Computed values

β-bismuth niobate, substitutional Ru on the Nb site (RuNb) (site 1 of 2), on 1 of 4 sublattice sites by rev-vdW-DF2 => cell spin magnetic moment 3.001 μ_B, largest local spin magnetic moment μ_spin 1.755 μ_B
scheelite-type BaWO4 (I41/a), In substituting for W, 1 in 8 by LAK => cell spin magnetic moment 3 μ_B, largest local spin magnetic moment μ_spin 0.579 μ_B
Pb₂ScTaO₆ (lead scandium tantalate) (Pmm2, #25), substitutional Cl on the O site (ClO) (site 3 of 5), Cl doping level: 8.33% by HSE (remark: doubtful) => cell spin magnetic moment 0.000 μ_B, largest local spin magnetic moment μ_spin 0.000 μ_B
Cu₂ZnSiS₂Se₂ (C2, #5), substitutional Ni on the Cu site (NiCu), on 1 of 8 sublattice sites by r²SCAN => cell spin magnetic moment 1.001 μ_B, largest local spin magnetic moment μ_spin 0.797 μ_B
Sc₆AlN₇ (R3̄m, #166), substitutional Ge on the N site (GeN) (site 1 of 4), Ge doping level: 4.76% by r2SCAN+D3(BJ) (remark: doubtful: the moment doesn't fit the electron count, so bands are partly filled on this k-mesh) => cell spin magnetic moment 0.739 μ_B, largest local spin magnetic moment μ_spin 0.216 μ_B
cotunnite HfO2 (Pnma), Ag substituting for Hf, 1 in 8 by GGA-PBEsol => cell spin magnetic moment 1 μ_B, largest local spin magnetic moment μ_spin 0.251 μ_B
Zn₂SnSe₄ (I4̄2m, #121), substitutional Sb on the Sn site (SbSn), on 1 of 5 sublattice sites by DFT-LDA => cell spin magnetic moment 0.925 μ_B, largest local spin magnetic moment μ_spin 0.178 μ_B
CuAsSe₂ (Pnma, #62), substitutional Mn on the Cu site (MnCu), Mn doping level: 12.5% by r2SCAN+rVV10 (remark: doubtful: the moment doesn't fit the electron count, so bands are partly filled on this k-mesh) => cell spin magnetic moment 4.89 μ_B, largest local spin magnetic moment μ_spin 4.305 μ_B
MgCdSTe (R3m), Ag substituting for Cd (next to 1 S and 3 Te), 1 in 8 by GGA-PBEsol (remark: doubtful: the moment doesn't fit the electron count, so bands are partly filled on this k-mesh) => cell spin magnetic moment 0.556 μ_B, largest local spin magnetic moment μ_spin 0.090 μ_B
rock-salt scandium nitride (Fm3̄m, #225), substitutional Ru on the Sc site (RuSc), on 1 of 16 sublattice sites by r²SCAN => cell spin magnetic moment 1 μ_B, largest local spin magnetic moment μ_spin 0.634 μ_B
β-yttrium pyrosilicate (C2/m, #12), substitutional vanadium on the Si site, on 1 of 6 sublattice sites by GGA-PBEsol => cell spin magnetic moment 1 μ_B, largest local spin magnetic moment μ_spin 0.737 μ_B
Ca₂NiN₂ (I4/mmm, #139), substitutional As on the N site (AsN), on 1 of 12 sublattice sites by GGA-PBEsol (remark: doubtful: it relaxed to a cell whose proportions differ from the given one's by over 8%) => cell spin magnetic moment 0.122 μ_B, largest local spin magnetic moment μ_spin 0.939 μ_B
CdZn₆S₇ (R3m, #160), substitutional Bi on the Zn site (BiZn) (site 2 of 6), on 1 of 18 sublattice sites by r²SCAN => cell spin magnetic moment 1 μ_B, largest local spin magnetic moment μ_spin 0.310 μ_B
CsPbBiCl₆ (P312, #149), neutral Cl interstitial (Clᵢ), supercell of 27 atoms by r²SCAN => cell spin magnetic moment 1 μ_B, largest local spin magnetic moment μ_spin 0.197 μ_B
GaAs (gallium arsenide), substitutional Ta on the Ga site (TaGa), on 1 of 16 sublattice sites by GGA-PBEsol => cell spin magnetic moment 1.926 μ_B, largest local spin magnetic moment μ_spin 0.756 μ_B
NiAs-type barium oxide, substitutional Lu on the Ba site (LuBa), Lu doping level: 6.25% by GAM (remark: doubtful) => cell spin magnetic moment 0.937 μ_B
VMoO₅ (vanadyl molybdate) (P4/n, #85), substitutional F on the O site (F_{O}) (1-fold site), F doping level: 10% by optB88-vdW => cell spin magnetic moment 3 μ_B, largest local spin magnetic moment μ_spin 1.768 μ_B
Sr₂TiCrO₆ (Fm3̄m, #225), neutral Ti vacancy (VTi), supercell of 40 atoms by HISS => cell spin magnetic moment 4 μ_B, largest local spin magnetic moment μ_spin 1.089 μ_B
LiBa4Ta3O12 (Im-3m), neutral Ba vacancy, 40-atom cell by r2SCAN+D3(BJ)-ATM => cell spin magnetic moment 2 μ_B, largest local spin magnetic moment μ_spin 0.175 μ_B
half-Heusler NbCoGe, neutral Co interstitial (Coᵢ), supercell of 48 atoms by GGA-PBEsol (remark: doubtful: the moment doesn't fit the electron count, so bands are partly filled on this k-mesh) => cell spin magnetic moment 1.998 μ_B, largest local spin magnetic moment μ_spin 1.238 μ_B
HfSn3S5Se3 (Pm), Bi substituting for Sn (site 2 of 3), 1 in 9 by vdW-DF-C09 (remark: doubtful) => cell spin magnetic moment 0.000 μ_B, largest local spin magnetic moment μ_spin 0.000 μ_B
CdAs2 (I4122), In substituting for As, 1 in 16 by HSE => cell spin magnetic moment 0.000 μ_B, largest local spin magnetic moment μ_spin 0.000 μ_B
SrAl₂O₄ (strontium aluminate) (Ama2, #40), substitutional N on the O site (NO) (site 1 of 3), N doping level: 3.12% by mBEEF => cell spin magnetic moment 1 μ_B, largest local spin magnetic moment μ_spin 0.554 μ_B
Y₂C₃N₆ (C2/m, #12), substitutional Ge on the N site (GeN) (site 3 of 3), on 1 of 18 sublattice sites by DFT-LDA => cell spin magnetic moment 1 μ_B, largest local spin magnetic moment μ_spin 0.348 μ_B